First-principles data

Crystal & Symmetry & Method & Magnetic moment [μ_B/atom] \\
\hline
rubidium sodium chromium bromide Rb$_2$NaCrBr$_6$ & No. 225 & r²SCAN+U+rVV10 & 0.00 \\
lanthanum tin sulfide La$_6$SnS$_4$ & No. 63 & r²SCAN+rVV10 & 0.10 \\
CdCoPu2O8 & Cmmm & r²SCAN+U & 0.00 \\
CaFeSiO$_4$·H$_2$O & No. 9 & r²SCAN+U & 0.00 \\